Relaxed structures from a DFT study of Sn on Ga's site at the Ga core of the perfect 60° dislocation in GaAs (F-43m)

They can include metastable forms and reference structures, such as a clean host or a free molecule. Learned potentials proposed many of the starting structures, and made any amorphous part.

The defect in the dipole's cell (As288Ga287Sn, charge +1), relaxed in r2SCAN:
576
Lattice="18.9511 -19.7375 -0.8986 22.6495 19.7375 0.508 0 0 16.0337" pbc="T T T"
As 23.006 -3.717 0.01
Ga 18.335 -2.879 -0.003
Ga 25.308 -2.88 0.01
Ga 23.177 -6.178 0.14
As 16.1 -3.752 0.085
As 20.651 -16.859 0.211
Ga 23.032 -16.025 0.207
As 23.193 -13.558 0.236
As 25.608 -10.276 0.23
Ga 20.93 -9.453 0.222
As 20.871 -6.994 0.162
As 27.957 -6.923 0.206
Ga 16.27 -6.191 0.223
As 30.346 -3.431 0.187
Ga 16.151 -16.02 0.271
As 16.286 -13.572 0.329
Ga 25.557 -12.768 0.251
Ga 18.591 -12.734 0.267
As 18.626 -10.282 0.267
Ga 27.954 -9.446 0.27
Ga 30.302 -6.004 0.272
Ga 14.076 -9.47 0.388
As 14.014 -7.051 0.391
Ga 11.643 -3.018 0.417
As 11.136 -0.643 0.385
As 11.79 -10.271 0.515
Ga 32.912 -2.788 0.481
Ga 9.473 -6.367 0.623
As 7.159 -7.046 0.727
As 9.468 -3.986 0.746
As 33.74 -0.396 0.699
As 40.431 -0.435 0.663
Ga 36.089 0.444 0.676
As 36.493 2.878 0.843
Ga 5.168 -2.856 0.877
Ga 1.206 0.444 1.048
Ga 32.126 4.035 1.023
Ga 34.456 7.067 0.966
As 5.71 -0.441 1.074
Ga 8.136 0.33 1.067
As 8.824 2.741 1.138
As 32.135 6.41 1.069
As 29.851 3.279 1.192
As 11.315 5.998 1.25
Ga 27.553 7.083 1.25
Ga 29.811 10.286 1.167
Sn 30.428 0.764 1.328
Ga 11.358 3.446 1.265
Ga 13.65 6.917 1.326
As 13.656 9.439 1.274
As 27.519 9.501 1.262
Ga 16 10.264 1.348
Ga 25.328 13.591 1.342
Ga 25.439 3.747 1.403
As 18.403 6.151 1.406
As 25.309 6.19 1.354
Ga 20.707 6.982 1.403
As 20.666 9.443 1.377
Ga 22.969 10.282 1.353
As 23.024 12.738 1.381
As 16.061 12.754 1.352
Ga 18.421 13.552 1.397
As 25.5 16.042 1.421
As 14.444 -0.545 1.543
As 16.25 2.833 1.46
As 23.208 2.861 1.502
Ga 18.551 3.685 1.49
As 18.62 16.019 1.457
Ga 20.997 16.865 1.466
As 21.358 -0.442 1.748
As 28.165 -0.403 1.734
Ga 16.672 0.385 1.665
Ga 23.611 0.422 1.731
As 19.517 -3.718 2.023
Ga 21.791 -2.882 1.984
As 26.586 -3.674 2.062
Ga 14.932 -2.929 2.071
Ga 28.926 -2.797 2.106
Ga 19.549 -16.018 2.225
Ga 22.045 -12.734 2.242
As 22.093 -10.27 2.229
Ga 24.423 -9.459 2.225
As 17.421 -7.013 2.228
As 24.383 -6.984 2.16
Ga 19.698 -6.172 2.159
Ga 26.709 -6.153 2.187
As 17.213 -16.879 2.264
As 19.714 -13.562 2.264
Ga 15.187 -12.725 2.347
As 29.117 -10.323 2.293
Ga 17.486 -9.458 2.277
As 31.473 -6.894 2.308
As 15.201 -10.292 2.376
Ga 12.871 -6.261 2.414
As 12.749 -3.849 2.401
Ga 10.64 -9.513 2.544
Ga 33.851 -6.137 2.454
As 34.018 -3.649 2.514
As 10.613 -7.117 2.6
Ga 36.458 -2.869 2.572
As 37.013 -0.443 2.714
Ga 39.387 0.425 2.693
Ga 32.766 0.714 2.651
Ga 6.071 -6.205 2.756
Ga 8.459 -3.095 2.793
As 6.155 -3.775 2.857
Ga 35.467 3.793 2.86
As 35.542 6.214 2.944
As 2.273 -0.416 3.048
As 33.158 3.092 2.967
As 9.047 -0.728 3.094
Ga 4.652 0.436 3.076
As 5.208 2.863 3.108
Ga 7.656 3.618 3.137
Ga 30.987 7.133 3.104
As 7.761 6.11 3.162
As 28.707 6.334 3.247
Ga 10.14 6.884 3.233
As 30.963 9.53 3.153
As 12.667 2.703 3.307
Ga 28.721 3.931 3.258
As 24.109 9.458 3.35
Ga 12.485 10.309 3.257
Ga 26.388 10.312 3.282
As 26.422 12.746 3.33
Ga 13.145 0.232 3.426
As 26.573 2.924 3.431
Ga 14.987 3.633 3.422
As 14.877 6.119 3.354
As 21.879 6.161 3.413
Ga 17.204 6.963 3.397
Ga 24.155 7.009 3.364
As 17.177 9.441 3.361
Ga 19.506 10.261 3.381
As 19.568 12.728 3.398
Ga 21.898 13.564 3.395
Ga 24.432 16.889 3.442
As 19.764 2.857 3.519
Ga 22.035 3.705 3.492
As 22.094 16.022 3.461
As 17.895 -0.448 3.718
Ga 20.152 0.41 3.71
Ga 27.053 0.525 3.728
As 24.834 -0.429 3.771
As 23.012 -3.708 4.019
Ga 18.334 -2.881 4.005
Ga 25.315 -2.869 4.023
Ga 23.18 -6.173 4.149
As 16.099 -3.755 4.093
As 20.652 -16.859 4.221
Ga 23.032 -16.025 4.217
As 23.192 -13.559 4.245
As 25.606 -10.279 4.239
Ga 20.929 -9.452 4.231
As 20.874 -6.992 4.171
As 27.953 -6.929 4.215
Ga 16.268 -6.194 4.232
As 30.32 -3.446 4.188
Ga 16.126 -16.03 4.276
As 16.277 -13.578 4.337
Ga 25.556 -12.769 4.26
Ga 18.584 -12.738 4.275
As 18.625 -10.284 4.276
Ga 27.951 -9.449 4.279
Ga 30.291 -6.005 4.279
Ga 14.071 -9.477 4.396
As 14.012 -7.057 4.399
Ga 11.644 -3.017 4.426
As 11.137 -0.642 4.394
As 11.786 -10.286 4.522
Ga 32.848 -2.751 4.495
Ga 9.473 -6.366 4.632
As 7.16 -7.044 4.737
As 40.446 -0.442 4.684
As 33.448 -0.317 4.722
Ga 35.899 0.453 4.697
As 9.47 -3.985 4.755
As 36.455 2.871 4.847
Ga 5.167 -2.857 4.887
Ga 32.138 3.966 5.032
Ga 34.448 7.047 4.971
As 5.706 -0.441 5.084
Ga 8.134 0.329 5.076
Ga 1.212 0.444 5.062
As 8.823 2.741 5.147
As 32.135 6.355 5.069
As 29.906 3.113 5.186
Ga 29.811 10.289 5.18
Ga 11.357 3.446 5.273
As 11.314 5.998 5.258
Ga 13.649 6.918 5.334
Ga 27.549 7.098 5.266
As 13.655 9.44 5.283
As 27.517 9.511 5.275
Ga 25.428 3.75 5.435
As 18.403 6.151 5.416
As 25.308 6.194 5.367
Ga 20.708 6.982 5.414
As 20.666 9.444 5.386
Ga 15.999 10.264 5.357
Ga 22.97 10.282 5.362
As 23.023 12.739 5.391
As 16.062 12.754 5.363
Ga 18.421 13.551 5.406
Ga 25.328 13.588 5.354
As 25.499 16.04 5.432
As 16.252 2.833 5.469
As 23.201 2.859 5.515
Ga 18.553 3.685 5.499
As 18.621 16.016 5.471
Ga 20.998 16.861 5.477
As 14.445 -0.545 5.552
Ga 16.673 0.385 5.675
Ga 23.616 0.42 5.731
As 21.362 -0.443 5.753
As 28.273 -0.361 5.772
As 19.517 -3.718 6.032
Ga 21.791 -2.883 5.993
As 26.599 -3.661 6.069
Ga 14.932 -2.93 6.08
Ga 28.941 -2.78 6.125
Ga 30.251 0.906 6.106
Ga 19.539 -16.02 6.23
Ga 22.042 -12.734 6.249
As 22.093 -10.269 6.237
Ga 24.423 -9.456 6.233
As 17.421 -7.013 6.236
As 24.386 -6.98 6.169
Ga 19.698 -6.171 6.167
Ga 26.712 -6.143 6.194
As 17.199 -16.882 6.267
As 19.711 -13.563 6.271
As 29.117 -10.323 6.302
Ga 17.485 -9.458 6.285
As 31.471 -6.892 6.313
Ga 15.185 -12.724 6.356
As 15.2 -10.292 6.385
Ga 12.87 -6.263 6.421
As 12.749 -3.851 6.408
Ga 10.64 -9.518 6.549
Ga 33.846 -6.126 6.458
As 34.003 -3.637 6.505
As 10.613 -7.121 6.607
Ga 36.441 -2.865 6.574
As 36.958 -0.433 6.687
Ga 39.349 0.425 6.679
Ga 6.071 -6.206 6.766
Ga 8.459 -3.095 6.801
Ga 32.556 0.739 6.807
As 6.157 -3.776 6.865
Ga 35.468 3.796 6.876
As 33.177 3.086 6.999
As 35.542 6.215 6.954
As 9.049 -0.729 7.101
As 2.271 -0.416 7.062
Ga 4.652 0.436 7.089
As 5.207 2.863 7.117
Ga 7.656 3.618 7.146
Ga 30.996 7.116 7.099
Ga 28.753 3.922 7.193
As 7.76 6.109 7.17
As 28.714 6.324 7.244
Ga 10.139 6.884 7.242
As 30.966 9.517 7.156
As 12.667 2.702 7.315
Ga 12.484 10.312 7.265
Ga 26.39 10.306 7.3
As 26.423 12.741 7.343
Ga 13.145 0.232 7.433
As 26.596 2.916 7.434
Ga 14.986 3.633 7.429
As 14.877 6.12 7.362
As 21.88 6.159 7.423
Ga 17.203 6.964 7.406
Ga 24.156 7.011 7.375
As 17.176 9.442 7.37
As 24.109 9.458 7.36
Ga 19.504 10.263 7.39
As 19.567 12.729 7.409
Ga 21.896 13.563 7.405
As 19.764 2.856 7.53
Ga 22.035 3.704 7.506
As 22.092 16.022 7.474
Ga 24.429 16.89 7.451
As 17.9 -0.447 7.726
Ga 20.16 0.41 7.718
Ga 27.031 0.496 7.721
As 24.816 -0.436 7.781
As 23.012 -3.711 8.027
Ga 18.335 -2.88 8.014
Ga 25.315 -2.873 8.028
As 16.099 -3.754 8.102
As 20.643 -16.859 8.227
Ga 23.027 -16.025 8.224
As 25.606 -10.278 8.247
Ga 20.929 -9.453 8.239
As 20.873 -6.993 8.179
As 27.954 -6.925 8.222
Ga 16.269 -6.193 8.24
Ga 23.179 -6.174 8.157
As 30.331 -3.44 8.2
Ga 16.129 -16.031 8.286
As 16.278 -13.579 8.345
As 23.19 -13.559 8.253
Ga 25.555 -12.769 8.268
Ga 18.583 -12.738 8.283
As 18.624 -10.284 8.284
Ga 27.952 -9.446 8.287
Ga 30.294 -6.001 8.286
Ga 14.071 -9.476 8.404
As 14.012 -7.056 8.408
Ga 11.643 -3.019 8.433
As 11.137 -0.645 8.401
As 11.786 -10.285 8.53
Ga 32.865 -2.749 8.506
Ga 9.473 -6.37 8.639
As 7.16 -7.051 8.744
As 40.405 -0.434 8.685
As 33.513 -0.329 8.746
Ga 35.915 0.447 8.707
As 9.469 -3.988 8.762
Ga 5.17 -2.856 8.894
As 36.466 2.868 8.857
Ga 32.136 3.977 9.032
Ga 34.447 7.05 8.979
As 5.715 -0.442 9.09
Ga 8.14 0.33 9.083
Ga 1.19 0.445 9.067
As 32.133 6.363 9.081
As 8.825 2.742 9.155
As 29.897 3.125 9.175
Ga 29.813 10.279 9.184
Ga 11.359 3.447 9.281
As 11.315 5.998 9.266
Ga 13.65 6.918 9.342
Ga 27.565 7.065 9.277
As 13.655 9.441 9.29
As 27.524 9.488 9.287
Ga 25.446 3.747 9.433
As 18.402 6.15 9.423
As 25.313 6.189 9.375
Ga 20.705 6.982 9.42
As 20.665 9.443 9.393
Ga 15.997 10.27 9.365
Ga 22.968 10.281 9.37
As 23.025 12.737 9.398
As 16.056 12.762 9.37
Ga 18.416 13.558 9.414
Ga 25.327 13.592 9.359
As 25.502 16.042 9.437
As 16.249 2.832 9.477
As 23.214 2.86 9.524
Ga 18.549 3.685 9.506
As 18.607 16.026 9.477
Ga 20.985 16.865 9.485
As 14.443 -0.546 9.559
Ga 16.671 0.384 9.68
Ga 23.621 0.421 9.747
As 21.365 -0.441 9.765
As 28.267 -0.364 9.774
As 19.519 -3.717 10.04
Ga 21.793 -2.882 10.001
Ga 30.258 0.9 10.035
As 26.597 -3.663 10.077
Ga 14.931 -2.93 10.088
Ga 28.937 -2.779 10.127
Ga 19.541 -16.019 10.241
As 22.093 -10.269 10.245
Ga 24.423 -9.457 10.241
As 17.421 -7.012 10.244
As 24.386 -6.98 10.177
Ga 19.699 -6.171 10.175
Ga 26.712 -6.144 10.201
As 17.2 -16.88 10.279
As 19.711 -13.562 10.28
Ga 22.043 -12.734 10.258
As 29.116 -10.323 10.31
Ga 17.486 -9.457 10.293
As 31.471 -6.894 10.322
Ga 15.186 -12.724 10.363
As 15.201 -10.292 10.393
Ga 12.87 -6.263 10.43
As 12.748 -3.852 10.417
Ga 33.845 -6.126 10.471
As 33.996 -3.634 10.527
Ga 10.639 -9.519 10.558
As 10.613 -7.122 10.616
Ga 36.434 -2.866 10.591
As 36.936 -0.43 10.719
Ga 39.343 0.428 10.706
Ga 6.072 -6.206 10.771
Ga 8.46 -3.095 10.809
Ga 32.546 0.736 10.768
As 6.157 -3.776 10.872
Ga 35.467 3.798 10.875
As 33.179 3.08 10.997
As 35.542 6.216 10.961
As 9.049 -0.729 11.11
As 2.277 -0.417 11.055
Ga 4.656 0.437 11.088
As 5.208 2.863 11.122
Ga 30.997 7.118 11.109
Ga 7.657 3.618 11.153
Ga 28.772 3.872 11.222
As 7.761 6.11 11.178
Ga 10.139 6.885 11.249
As 30.964 9.518 11.167
As 12.667 2.702 11.324
As 28.729 6.289 11.267
Ga 12.484 10.311 11.273
Ga 26.387 10.314 11.295
As 26.422 12.747 11.345
Ga 13.146 0.232 11.442
As 26.598 2.913 11.449
Ga 14.986 3.633 11.438
As 14.876 6.119 11.37
As 21.877 6.161 11.428
Ga 17.203 6.963 11.413
Ga 24.154 7.009 11.38
As 17.176 9.441 11.375
As 24.109 9.457 11.366
Ga 19.504 10.261 11.396
As 19.568 12.727 11.411
Ga 21.897 13.562 11.41
As 19.762 2.857 11.535
Ga 22.033 3.706 11.507
As 22.096 16.02 11.472
Ga 24.432 16.889 11.455
As 17.891 -0.448 11.731
Ga 20.147 0.41 11.721
Ga 27.054 0.503 11.731
As 24.833 -0.433 11.796
As 23.014 -3.709 12.036
Ga 18.333 -2.881 12.021
Ga 25.318 -2.871 12.036
As 16.098 -3.755 12.11
As 20.653 -16.858 12.233
Ga 23.033 -16.024 12.231
Ga 20.93 -9.452 12.248
As 20.874 -6.992 12.188
As 27.951 -6.929 12.231
Ga 16.268 -6.194 12.248
Ga 23.181 -6.173 12.166
As 30.313 -3.456 12.21
Ga 16.134 -16.025 12.298
As 23.192 -13.559 12.261
Ga 25.556 -12.769 12.276
Ga 18.586 -12.736 12.292
As 18.626 -10.282 12.292
As 25.606 -10.279 12.255
Ga 27.951 -9.449 12.295
Ga 30.29 -6.013 12.295
As 16.279 -13.574 12.354
Ga 14.071 -9.476 12.412
As 14.011 -7.056 12.416
Ga 11.644 -3.018 12.442
As 11.137 -0.643 12.41
As 11.786 -10.285 12.539
Ga 32.823 -2.768 12.524
Ga 9.474 -6.367 12.647
As 40.454 -0.443 12.672
Ga 35.9 0.473 12.743
As 7.16 -7.044 12.751
As 9.469 -3.985 12.771
As 33.404 -0.319 12.767
Ga 5.168 -2.857 12.901
As 36.458 2.884 12.87
Ga 32.156 3.975 13.029
Ga 34.45 7.049 12.988
As 5.708 -0.441 13.097
Ga 8.135 0.329 13.091
Ga 1.219 0.445 13.064
As 32.135 6.361 13.091
As 8.823 2.741 13.163
As 29.947 3.068 13.227
Ga 29.811 10.288 13.189
Ga 11.357 3.446 13.289
As 11.314 5.998 13.275
Ga 27.548 7.094 13.258
As 13.655 9.44 13.299
As 27.517 9.509 13.281
Ga 25.437 3.745 13.443
As 18.402 6.151 13.431
As 25.309 6.19 13.379
Ga 13.649 6.917 13.351
Ga 20.706 6.982 13.428
As 20.666 9.444 13.401
Ga 15.999 10.262 13.371
Ga 22.969 10.282 13.377
As 23.023 12.739 13.406
As 16.063 12.751 13.372
Ga 18.423 13.548 13.419
Ga 25.327 13.59 13.367
As 25.5 16.042 13.446
As 16.25 2.833 13.485
As 23.203 2.863 13.527
Ga 18.551 3.685 13.514
As 18.625 16.013 13.474
Ga 21.002 16.859 13.487
As 14.444 -0.545 13.569
Ga 16.673 0.385 13.69
Ga 23.594 0.422 13.736
As 21.347 -0.445 13.763
As 28.292 -0.363 13.795
As 19.516 -3.718 14.048
Ga 21.79 -2.884 14.007
As 26.6 -3.66 14.088
Ga 14.932 -2.929 14.097
Ga 19.552 -16.016 14.246
Ga 24.425 -9.456 14.249
As 24.388 -6.979 14.186
Ga 19.698 -6.172 14.183
Ga 26.714 -6.143 14.212
Ga 28.945 -2.787 14.151
As 17.215 -16.877 14.283
As 19.716 -13.56 14.288
Ga 22.046 -12.732 14.266
As 22.095 -10.268 14.254
As 29.117 -10.324 14.318
Ga 17.487 -9.456 14.301
As 17.42 -7.012 14.253
As 31.473 -6.895 14.33
Ga 30.231 0.914 14.334
Ga 15.191 -12.72 14.373
As 15.202 -10.289 14.402
Ga 12.871 -6.261 14.438
As 12.749 -3.85 14.426
Ga 33.853 -6.142 14.471
As 34.023 -3.656 14.506
Ga 10.64 -9.514 14.565
As 10.613 -7.118 14.624
Ga 36.465 -2.875 14.584
As 37.034 -0.448 14.671
Ga 39.404 0.427 14.679
Ga 6.071 -6.205 14.781
Ga 8.459 -3.095 14.817
As 6.156 -3.775 14.881
Ga 32.736 0.765 14.896
Ga 35.491 3.807 14.904
As 33.176 3.135 15.031
As 35.545 6.225 14.976
As 9.048 -0.728 15.118
As 2.273 -0.415 15.071
Ga 4.653 0.437 15.101
As 5.208 2.863 15.132
Ga 30.991 7.131 15.111
Ga 7.657 3.618 15.162
Ga 28.744 3.949 15.186
As 7.761 6.109 15.187
As 28.705 6.347 15.244
As 30.963 9.529 15.171
As 12.667 2.702 15.332
Ga 10.14 6.884 15.258
Ga 12.485 10.309 15.283
Ga 26.388 10.31 15.307
As 26.599 2.908 15.443
Ga 14.986 3.633 15.446
As 14.877 6.119 15.378
As 21.879 6.16 15.437
Ga 17.203 6.963 15.422
Ga 24.155 7.011 15.386
As 17.177 9.441 15.385
As 24.109 9.459 15.374
Ga 19.505 10.261 15.406
As 19.568 12.727 15.423
As 26.422 12.745 15.355
Ga 21.897 13.563 15.42
Ga 13.145 0.232 15.451
As 19.762 2.857 15.544
Ga 22.033 3.705 15.517
As 22.095 16.022 15.485
Ga 24.431 16.891 15.465
As 17.897 -0.446 15.743
Ga 20.155 0.411 15.734
Ga 26.975 0.471 15.704
As 24.769 -0.449 15.782
